DFT results

* a-In-Ga-O (cation ratio In:Ga = 1:1), O atom (bonded to 1 In and 2 Ga at 1.85 to 2.20 Å), defect-free, melt-quenched sample 8: LAK on r²SCAN geometries (remark: such values missed their lab check; a learned potential made the glass) quadrupole coupling C_Q of ¹⁷O 5.33 MHz